Crystal; Symmetry; System; Method; Remark; Result
tetragonal ADA (NH6AsO4); -; hole carriers; r2SCAN+SOC; The holes are so heavy that they may hop rather than move in bands, which the calculation assumes; "(S²σ/τ)_max at room temperature 11 ×10¹⁰ W/(m K² s); (S²σ/τ)_max at T = 600 K 9.9 ×10¹⁰ W/(m K² s); (S²σ/τ)_max at T = 900 K 8.7 ×10¹⁰ W/(m K² s)"
NaNbO2; P63/mmc; 600 K; DFT (r2SCAN); -; "phonon thermal conductivity along the a axis 18 W m⁻¹ K⁻¹; κL along b 18 W m⁻¹ K⁻¹; lattice thermal conductivity κl in the c direction 3.9 W m⁻¹ K⁻¹"
Na2Mg(SO3)2·2H2O; P-1; -; hybrid DFT (HSE06); -; "ε∞ 2.35; refractive index (RI) 1.53; birefringence 0.101; reflectivity below the band gap 0.044; clamped-ion polarisability 14.0 Å³ per formula unit"
MgHgSi2As4; I-4; -; DFT (r2SCAN); signs depend on the cell's orientation; "piezoelectric tensor component e14 0.16 C/m²; piezoelectric tensor component e15 0.03 C/m²; piezoelectric tensor component e31 0.08 C/m²; piezoelectric tensor component e36 -0.11 C/m²"
Ag2CdSiSe2S2; C2; -; hybrid DFT (HSE06); -; "ε∞ 5.98; refractive index (RI) 2.44; birefringence 0.045; reflectivity below the band gap 0.176; clamped-ion polarisability 28.4 Å³ per formula unit"
Ba3Ho2Cu2PtO10; C2/m; -; DFT (r2SCAN); -; "root-mean-square displacement of barium atoms along a at 298 K 0.074 Å; r.m.s. amplitude of vibration of barium parallel to the b axis at 298 K 0.080 Å; 298 K rms displacement ⟨u_c²⟩^(1/2) of barium atoms 0.099 Å; root-mean-square displacement of holmium atoms along a at 298 K 0.065 Å; r.m.s. amplitude of vibration of holmium parallel to the b axis at 298 K 0.064 Å; 298 K rms displacement ⟨u_c²⟩^(1/2) of holmium atoms 0.064 Å"
SrFeTeO6; C2; -; r2SCAN+U; -; "vib. free energy (50 K) 68 meV per atom; vib. free energy (100 K) 66 meV per atom; vib. free energy (200 K) 57 meV per atom; vib. free energy (298 K) 40 meV per atom; vib. free energy (600 K) -46 meV per atom; vib. free energy (1000 K) -215 meV per atom"
Sm2TiO5; Pnma; 300 K; DFT (r2SCAN); -; "lattice thermal conductivity along the a axis within a single 100 nm grain 2.9 W m⁻¹ K⁻¹; lattice thermal conductivity along the b axis within a single 100 nm grain 5.9 W m⁻¹ K⁻¹; c-axis κph within one 100 nm crystallite 2.8 W m⁻¹ K⁻¹"